Simulation summary

* Mg$_{3}$Zn$_{2}$O$_{5}$ (C2/m): r²SCAN formation enthalpy -2.40 eV atom⁻¹
* W$_{9}$TlAs$_{2}$ (P4/mmm): r²SCAN formation enthalpy 0.04 eV atom⁻¹
* Sr$_{3}$Ti$_{4}$O$_{11}$ (Cccm): r2SCAN+U formation enthalpy -3.42 eV atom⁻¹
* Fe$_{5}$Pt$_{4}$Au (P4/mmm): r²SCAN formation enthalpy -0.25 eV atom⁻¹
* kesterite Ag2ZnGeS4 (I-4, #82): r²SCAN formation enthalpy -0.49 eV atom⁻¹ [measured: Ag2ZnGeS4 (phase not stated): formation enthalpy = -449.2 kJ/mol (298.15 K, from equilibrium with GeS, GeS2 and ZnS, extrapolated from about 500 K, EMF of galvanic cells)]
* O3-sodium cobalt oxide: r2SCAN+U formation enthalpy -1.53 eV atom⁻¹
* Ni$_{5}$Zn$_{3}$GaAs (R3m): r2SCAN+rVV10 formation enthalpy -0.24 eV atom⁻¹
* Nd$_{2}$Ni$_{2}$In (I4$_{1}$/amd): r²SCAN formation enthalpy -0.46 eV atom⁻¹
* YCo$_{4}$Si (Cmmm): r²SCAN formation enthalpy -0.28 eV atom⁻¹
* Gd$_{16}$Si$_{8}$O$_{39}$ (P1): r²SCAN formation enthalpy -3.54 eV atom⁻¹
* FeAsO$_{3}$ (P2$_{1}$/c): r2SCAN+U formation enthalpy -1.42 eV atom⁻¹
* Mg4As2Te (P63/mmc): r²SCAN formation enthalpy -0.83 eV atom⁻¹
* LiAlSi$_{2}$As$_{4}$ (Pna2$_{1}$): r²SCAN formation enthalpy -0.36 eV atom⁻¹
* monoclinic LuSb3Se6 (P21/c): r2SCAN+rVV10 formation enthalpy -0.71 eV atom⁻¹
* SrLa$_{5}$ZnW$_{2}$O$_{13}$Cl$_{5}$ (P$\bar{1}$): r2SCAN+rVV10 formation enthalpy -3.09 eV atom⁻¹
* SrZnF$_{4}$ (I4$_{1}$/a): r²SCAN formation enthalpy -3.40 eV atom⁻¹
* Sr$_{5}$Bi$_{2}$Te$_{2}$ (P2$_{1}$): r2SCAN+rVV10 formation enthalpy -1.50 eV atom⁻¹
* LiMg$_{26}$Se$_{26}$I (F$\bar{4}$3m): GGA-PBEsol formation enthalpy -1.19 eV atom⁻¹
* pyrochlore cadmium pyrotantalate: r2SCAN+U formation enthalpy -2.60 eV atom⁻¹
* BaCaGa$_{4}$O$_{8}$ (Imm2): r²SCAN formation enthalpy -2.45 eV atom⁻¹
* thallium gallium selenide (I4/mcm): r²SCAN formation enthalpy -0.68 eV atom⁻¹
* GeWO$_{4}$ (Cc): r²SCAN formation enthalpy -1.94 eV atom⁻¹
* BiHf$_{23}$O$_{48}$ (F222): r²SCAN formation enthalpy -3.63 eV atom⁻¹
* AgAlTeSe (I212121): r2SCAN+rVV10 formation enthalpy -0.54 eV atom⁻¹